DFT results

Calculations on a Ta substitutional on Cu in auricupride (AuCu3) (sublattice concentration 1/24) with r²SCAN yield an a-axis lattice constant of 3.758 Å, an avg. dopant–NN distance (12 neighbors) of 2.689 Å and a relative change in volume per atom of 1.682 %. Calculations on the tetragonal MgLaYAg(110) surface (P4mm, No. 99) (t_film = 10.6 Å) with SevenNet-0 (machine-learned potential) yield a surface energy σ of 0.59 J/m2. Calculations on trigonal Ba2CaS3 (P-3m1, No. 164) with DFT-LDA yield a calculated largest Eg near the Fermi energy of 2.032 eV and a calculated energy of the lowest unoccupied state relative to the highest occupied state of 2.032 eV. Calculations on monoclinic SrCaSiGeN2 (Pm, No. 6) with GGA-PBEsol yield a theoretical density of 4.363 g/cc, a ⟨dNN⟩ of 2.012 Å, an a-axis lattice constant of 7.213 Å, a unit cell dimension b of 3.666 Å, a unit-cell parameter c of 7.382 Å and a ∠(a, c) of the conventional cell of 90.42 degrees. Calculations on a neutral Zr antisite on the Pt site in hexagonal Zr3Ti2Pt3 (P63/mcm, No. 193) (pure-element reservoirs, 32-atom supercell) with HSE (remark: doubtful: it includes the strain energy of another functional's geometry) yield an E_f of 3.92 eV. With RS-DDH, we obtain for a neutral Mn-site vacancy in α-PbCl2-type MnF2 (24-atom supercell) (remark: not the ground state; doubtful) a calculated largest Eg near the Fermi energy of 3.386 eV. When undoped MnF2 (phase not stated) is measured, the band gap is 9.9 eV (polymorph uncertain). Calculations on a Rb substitutional on Sr in monoclinic SrV2O5 (P21/m, No. 11) (sublattice concentration 1/4) with PBEsol+DMFT yield a maximum PM-phase persistent d-shell moment of 0.999 μB and a largest instantaneous d-electron local moment of 1.591 μB. With MACE-MPA-0 (machine-learned potential), we obtain for orthorhombic Ti3Ni5 (Amm2, No. 38) a vt (polycrystal) of 2.665 km/s and a ΘD (elastic) of 383.3 K. Calculations on the (100) surface of Ge5Si (P21) (11.8 Å film, hydrogen-capped) with HSE12 yield an ionization energy of 5.27 eV. With GGA-PBEsol, we obtain for the hexagonal IrCo5(10-10) surface (P-62m, No. 189) (t_film = 11.3 Å) a ⟨dNN⟩ of 2.428 Å, a slab thickness d between the centres of the outermost atoms of 9.882 Å and a min. internuclear distance of 2.339 Å. With r2SCAN+rVV10, we obtain for the tetragonal CrPd8(100) surface (I4/mmm, No. 139) (t_film = 8.2 Å) (remark: not the ground state) a density of states within about 0.2 eV of the Fermi energy of 1.590 states/eV per atom, a spin polarization P close to the Fermi level of 47.04 % and a max. atomic spin moment ms of 3.367 μB. With PET-OMat-S (machine-learned potential), we obtain for Nb3Mo2CrN6 (C2/m) (remark: not the ground state) an E_f of -0.70 eV atom⁻¹. Calculations on the hexagonal Mg3Ir2RhIn3(10-10) surface (P-62m, No. 189) (t_film = 19.9 Å) with r²SCAN yield a density of states within about 0.2 eV of the Fermi energy of 0.393 states/eV per atom. Calculations on Ag substituting for Cd (site 3 of 3) in Cd3Hg4ZnS8 (Pm) (1 in 6) with r2SCAN+D4 (remark: doubtful) yield a cell spin magnetic moment of 0.471 μB and a max. atomic spin moment ms of 0.067 μB. With rVV10, we obtain for orthorhombic AtBr2Cl (Cmc21, No. 36) a V/N of 33.6 Å³/atom. With PET-MAD-S 1.6 (machine-learned potential), we obtain for hexagonal RhCu3Ga3 (P63/m, No. 176) a V/N of 13.1 Å³/atom. Calculations on the monoclinic WCr5(110) surface (C2/m, No. 12) (t_film = 11.0 Å) with vdW-DF-cx yield a work function φ of 4.27 eV. With GGA-PBEsol, we obtain for the hexagonal YbFe2(10-10) surface (P63/mmc, No. 194) (t_film = 4.3 Å) a ⟨dNN⟩ of 2.492 Å, a slab thickness d between the centres of the outermost atoms of 3.382 Å and a min. internuclear distance of 2.249 Å. Calculations on tetragonal Ga2SiSe (I-42d, No. 122) with r²SCAN yield an elastic stiffness constant C33 of 103.8 GPa, an elastic stiffness constant C44 of 47.67 GPa, a Voigt-Reuss-Hill Poisson ratio ν_VRH of 0.253, a polycrystalline longitudinal elastic wave velocity vl of 5.112 km/s, a vt (polycrystal) of 2.940 km/s and a ΘD (elastic) of 341.2 K. With r²SCAN, we obtain for tetragonal LaAgO (P4/nmm, No. 129) an a-axis lattice constant of 4.035 Å, a unit-cell parameter c of 7.860 Å, a theoretical density of 6.821 g/cc, a ⟨dNN⟩ of 2.587 Å and a mean nearest-neighbour (NN) distance of lanthanum for a coordination number of 4 of 2.363 Å. Calculations on a N substitutional on Se (site 4 of 5) in a sheet of Pt4S3Se5 (6.67% N doping) with r²SCAN yield a thickness between the outermost atoms of 2.902 Å, an avg. dopant–NN distance (3 neighbors) of 2.093 Å and a ΔA_atom/A_atom of -1.367 %. Calculations on the tetragonal Mg2ZrTi(110) surface (P4mm, No. 99) (t_film = 8.4 Å) with r2SCAN+D3(BJ) yield a density of states within about 0.2 eV of the Fermi energy of 1.018 states/eV per atom. Calculations on the tetragonal Cs2RuO2Cl4(101) surface (I4/mmm, No. 139) (t_film = 11.6 Å) with HISS+SOC (remark: doubtful: it includes the strain energy of another functional's geometry) yield a surface energy σ of 0.06 J/m2. Calculations on monoclinic Pd7Au3 (C2/m, No. 12) with MACE-MPA-0 (machine-learned potential) yield an E_f of -0.05 eV atom⁻¹. Calculations on a neutral O-site vacancy (site 3 of 4) in monoclinic Gd2ZnO4 (C2/m, No. 12) (28-atom supercell) with SOGGA yield a cell spin magnetic moment of 56 μB and a max. atomic spin moment ms of 6.783 μB. With optB88-vdW, we obtain for monoclinic Hf2TiN2 (C2/m, No. 12) a density of states within about 0.4 eV of the Fermi energy of 0.438 states/eV per atom. With HSE, we obtain for an I substitutional on Te (next to 3 Cu and 1 Sn) in monoclinic Cu2SnTe3 (Cm, No. 8) (sublattice concentration 1/15) a density of states within about 0.4 eV of the Fermi energy of 0.108 states/eV per atom. With MACE-MPA-0 (machine-learned potential), we obtain for the (110) surface of Zr3Pd2In (P4/mmm) (4.4 Å film) a surface energy σ of 1.29 J/m2. With GGA-PBEsol, we obtain for a Ni substitutional on Pd in rhombohedral BaPdAg2Ga4 (R-3m, No. 166) (sublattice concentration 1/4) a density of states within about 0.4 eV of the Fermi energy of 0.410 states/eV per atom. With r2SCAN+rVV10, we obtain for a neutral S vacancy (site 2 of 3) in Mo2V2S3Te5 (P3m1) (36-atom cell, from the pure elements) an E_f of 1.32 eV. Calculations on monoclinic MgPb7Se8 (C2/m, No. 12) with GFN1-xTB (tight binding) yield a Hill-averaged shear modulus GH of 38.12 GPa, an isotropic Young's modulus in the Voigt–Reuss–Hill (VRH) scheme of 99.64 GPa and a Voigt-Reuss-Hill Poisson ratio ν_VRH of 0.307. Calculations on tetragonal YCuBC (P4/nmm, No. 129) with HSE yield a calculated band gap Eg of 0.00 eV.